Simulation summary

evGW0 run on InGa₂Se₂S in P1 finished: calculated bandgap = 2.0 eV
r2SCAN+rVV10 run on Ba2PdTiO6 in Fm-3m finished: calculated bandgap = 0.9 eV
GGA-PBE run on Y₂MoRuB₄ in Pmn2₁ finished: volume = 13 Å^3/atom
r²SCAN run on Y₃Pd in Pnma finished: solar-weighted absorptance of a planar surface = 44 %, Q_LSP (−ε′/ε″) at 633 nm = 0.20, optical reflectivity at a wavelength of 633 nm = 56 %, T_vis (daylight, 10 nm thick film) = 29 %, reflectivity difference ΔR between polarisations at λ = 633 nm = 13 points, ratio of the two largest principal plasma energies (smaller/larger) = 0.93
HSE run on Bi₂Sn₂Te₅ in P3̄m1 finished: calculated bandgap = 0.8 eV
r²SCAN run on CaBrO₂(ClO₂) in C2 finished: crystallographic density Dx = 3.06 g/cm^3, E_hull (compound itself excluded from the hull) = 355 meV atom⁻¹, cohesive energy Ec = 3.04 eV/atom
r²SCAN run on TiNbAl₂ in P4/mmm finished: current spin polarisation (positive for majority spin) = 0.0 %, lowest plasma frequency ωp along any direction = 5.10 eV, free-carrier plasma frequency along the direction where it is highest = 5.56 eV, ρ × λ = 10.5 10⁻¹⁶ Ω m², (ρλ)_min (best transport axis) = 9.3 10⁻¹⁶ Ω m², ρλ along the worst axis = 11.2 10⁻¹⁶ Ω m²
r²SCAN run on chalcopyrite cadmium tin phosphide in I4̄2d finished: electron band mass = 0.10 m_e [expt.: electron mass 0.036 m_e (chalcopyrite, 300 K)]
an independent-particle absorption spectrum (r2SCAN, shifted to HSE06's gap) run on CsCdScSe₃ in Cmcm finished: optical birefringence at 589 nm = 0.273, refractive index n (λ = 589 nm) = 2.56, calculated blueshift of the optical absorption onset from the electronic band gap = 0.07 eV
r²SCAN run on LiBaLuF6 in P312 finished: heat of formation = -4.0 eV/atom
r²SCAN run on KAl(CN₂)₂ in I4/mcm finished: crystallographic density Dx = 1.84 g/cm^3, cohesive energy Ec = 5.39 eV/atom
r2SCAN, harmonic run on NaBa₃SbO₆ in R3̄c, element: Sb finished: RMS displacement of Sb along one axis at 298 K (r2SCAN) = 0.062 Å